TiF4 adsorbed on bare Co(0001), coverage 1.19 per nm², intact | r2SCAN+rVV10 | shortest Ti_ads–Co_surf bond distance: 2.39 Å | shortest F_ads–Co_surf bond distance: 2.05 Å | largest Δr(Ti–F) upon adsorption: 0.169 Å